DFT results

[DFT-LDA] Ge5SiAsP5 (Cm), sheet, 3 layers: theoretical band gap = 0.57 eV